First-principles data

According to r2SCAN with spin–orbit coupling, Ba<sub>2</sub>HfTiN<sub>4</sub> in P4mm, tetragonal has a SOC-corrected r2SCAN band gap of 1.13 eV.